Compound  Symmetry  Functional  Remark  Result
V₂PtSi₂  No. 71  DFT-PBEsol  -  E_f -0.5 eV per atom
Cs3Au2Br  P4/mmm  DFT (r2SCAN)  -  directional harmonic mean hole mass ⟨1/m_h*⟩⁻¹ 0.420 m0
NaRb₂TlBr₆  No. 148  DD-PBE0  -  calculated smallest direct gap 3.250 eV
V₂AgPd₅  No. 139  WC  not the ground state  mean density of states in a window of roughly ±0.2 eV centred on E_F 1.180 states/eV per atom; spin polarisation near the Fermi level 91.96 %; largest local magnetic moment (spin contribution) 1.681 μ_B